crystal, symmetry, system, theory, remark, ΔEf [eV]
Mg₄SrGe₃, P4/mmm, "neutral v_Mg defect, 32-atom supercell, elemental reference states", DFT (r2SCAN), -, 1.19
Rb₅H₃Cl₂, C2/m, "neutral v_H defect (6-fold site), 30-atom supercell, elemental reference states", hybrid DFT (HSE06), doubtful: it includes the strain energy of another functional's geometry, 0.94
Pd₂Mg₄Sr, P4₂/mnm, "neutral Mg_Pd defect, 28-atom supercell, elemental reference states", SG4, doubtful: it includes the strain energy of another functional's geometry, 1.64
MnRb₂I₆, Fm3̄m, "neutral I_Mn defect, 36-atom supercell, elemental reference states", r2SCAN+rVV10, doubtful: it includes the strain energy of another functional's geometry, 2.77
Cr₂W, Fd3̄m, "neutral v_Cr defect, 24-atom supercell, Cr-rich conditions", DFT (r2SCAN), -, 1.62
Mg3TiTa3N8, R-3m, "neutral Ta vacancy, 30-atom cell, from the pure elements", DFT (r2SCAN), -, 8.76
Bi₂Sb₂Se₃Te₃, C2/m, "neutral Seᵢ defect, 30-atom supercell, elemental reference states", MACE-MPA-0+D3(BJ) (machine-learned potential), -, 1.11
Sn₅Ge₄Si₃, Cm, "neutral v_Si defect (next to 3 Ge and 1 Si), 36-atom supercell, elemental reference states", hybrid DFT (HSE06), doubtful: it includes the strain energy of another functional's geometry, 0.50
TiNb2, I4/mmm, "neutral Ti vacancy, 27-atom cell, Nb-rich", DFT-PBEsol, -, 2.49
CuRhSiS4, Imma, "neutral Rh vacancy, 56-atom cell, from the pure elements", BLYP, -, 3.52
In₈Mg₄Ba, C2/m, "neutral Nᵢ defect, 26-atom supercell, elemental reference states", hybrid DFT (HSE06), doubtful: it includes the strain energy of another functional's geometry, 0.64
Y₈C₄Bi, C2/m, "neutral Yᵢ defect, 26-atom supercell, elemental reference states", rMS-RPBEl, doubtful: it includes the strain energy of another functional's geometry, 3.77
NiFr₂Cl₆, Fm3̄m, "neutral Cl_Ni defect, 36-atom supercell, elemental reference states", r2SCAN+rVV10, -, 5.43
Cu₃Au₈, C2/m, "neutral Hᵢ defect, 33-atom supercell, Cu-rich conditions", rev-vdW-DF2, doubtful: it includes the strain energy of another functional's geometry, 0.74
Al₄Ag₃AuSr₂, P4̄m2, "neutral Al_Ag defect (5-fold site), 30-atom supercell, elemental reference states", hybrid DFT (HSE06), doubtful: it includes the strain energy of another functional's geometry, -0.25
ordered ScSe₀.₅S₀.₅, P6₃/mmc, "neutral v_Sc defect, 32-atom supercell, elemental reference states", DFT (r2SCAN), -, 1.46
AgAu₂, Pnma, "neutral v_Au defect (site 2 of 2), 24-atom supercell, Au-rich conditions", PET-OMat-S (machine-learned potential), -, 0.67
AuRh₂Ba₅, Fmmm, "neutral v_Rh defect (site 2 of 2), 32-atom supercell, elemental reference states", hybrid DFT (HSE06), doubtful: it includes the strain energy of another functional's geometry, 0.78
Ca3YAl8, P3m1, "neutral B interstitial, 36-atom cell, from the pure elements", DFT-PBEsol, -, 1.60
W₃TaS₄Se₄, Pmm2, "neutral Se_S defect (next to 1 Ta and 2 W), 24-atom supercell, elemental reference states", MACE-MPA-0 (machine-learned potential), doubtful: it includes the strain energy of another functional's geometry, 0.43
Mo₂TiHfN₂, Pm, "neutral Mo_Ti defect, 24-atom supercell, elemental reference states", DFT-PBEsol, -, 1.89
Ni (nickel), R3̄m, "neutral v_Ni defect (site 1 of 2), 27-atom supercell, elemental reference states", PET-OMat-S (machine-learned potential), -, 1.47
In5Sn2Bi4, P2/m, "neutral In vacancy (site 3 of 3), 33-atom cell, from the pure elements", PBEsol+D3(BJ), doubtful: it includes the strain energy of another functional's geometry, 0.65
TlCdZrF7, Cmcm, "neutral Tl vacancy, 40-atom cell, from the pure elements", DFT (LDA), doubtful: it includes the strain energy of another functional's geometry, 3.67
Ti₃CAsN, P3̄m1, "neutral v_C defect, 48-atom supercell, elemental reference states", BEEF-vdW, doubtful: it includes the strain energy of another functional's geometry, 2.22
Al₃Ga₅P₅As₃, P1, "neutral v_Ga defect (site 3 of 5), 32-atom supercell, elemental reference states", DFT (r2SCAN), -, 2.76
MgC₅P₂H₁₆O₉Cl₂, P1̄, "neutral v_C defect (site 4 of 5), 70-atom supercell, elemental reference states", r2SCAN+rVV10, -, -0.41
Al₂In₅Sb₇, P1, "neutral Sb_In defect (site 2 of 3), 42-atom supercell, elemental reference states", hybrid DFT (HSE06), doubtful: it includes the strain energy of another functional's geometry, 1.66
CuZrSc₄, P4/mmm, "neutral Nᵢ defect, 24-atom supercell, elemental reference states", DFT (r2SCAN), -, -4.18
In₄CuIr, Fmmm, "neutral v_In defect, 24-atom supercell, elemental reference states", DFT (r2SCAN), -, 0.75
TiZrHf₂S₈, P3m1, "neutral v_S defect (site 2 of 8), 36-atom supercell, elemental reference states", r2SCAN+D3(BJ)-ATM, doubtful, 4.47
NbSi₃C₄, Pm, "neutral v_Si defect (site 4 of 6), 32-atom supercell, elemental reference states", hybrid DFT (HSE06), doubtful: it includes the strain energy of another functional's geometry, 4.24